First-principles data

formula  space group  theory  mean distance from the Nb site to its first shell of neighbours [Å]
Nb5Pt  C2/m  PBEsol  2.974
monoclinic FeNb<sub>5</sub>  No. 12  PBEsol  2.920
monoclinic Nb<sub>2</sub>O<sub>9</sub>Pb<sub>3</sub>Zr  No. 8  r2SCAN  2.029
monoclinic Co<sub>4</sub>Nb<sub>8</sub>Sb<sub>3</sub>Sn  No. 8  PBEsol  2.540